DFT results

GaLuRb2Br6 (R-3, No. 148) by PET-OMAD-S (machine-learned potential) (remark: doubtful: the cell is unstable against strain in DFT) -> shear modulus (Hill average) 6.94 GPa, Young's modulus (Hill average) 18.46 GPa, elastic constant C11 32.20 GPa, elastic constant C12 17.19 GPa, elastic constant C13 12.05 GPa, elastic constant C33 21.08 GPa
Ir2MoZr3 (Cmmm, No. 65) by PET-MAD-S 1.6 (machine-learned potential) -> lowest optical phonon at the zone centre (negative if imaginary) 84.11 cm⁻¹
Al2In2PSb2As (C2, No. 5) by PBEsol -> volume 27.6 Å³ per atom
Al5PSb4 (I-4, No. 82) by PET-OMAD-S (machine-learned potential) -> elastic constant C44 38.94 GPa, Poisson's ratio (Hill average) 0.275, Vickers hardness (empirical estimate) 4.516 GPa, longitudinal speed of sound in a polycrystal 4.902 km/s, transverse speed of sound in a polycrystal 2.732 km/s, elastic Debye temperature 301.7 K
AlInBeTeSe3 (P1, No. 1), at 1.5 GPa by PBE0 -> calculated smallest direct gap 2.863 eV
PdHfGe (F-43m, No. 216) by HSE06 -> calculated smallest direct gap 2.030 eV
Ga2Mn2Ge (P-3m1, No. 164) by r2SCAN+rVV10 -> volume 15.0 Å³ per atom
Mg3Sc2Au2Zn (P-4m2) by SevenNet-l3i5 (machine-learned potential) -> shear modulus (Hill average) 18.48 GPa, Young's modulus (Hill average) 51.24 GPa, elastic constant C11 112.0 GPa, elastic constant C12 42.85 GPa, elastic constant C13 71.99 GPa, elastic constant C33 80.83 GPa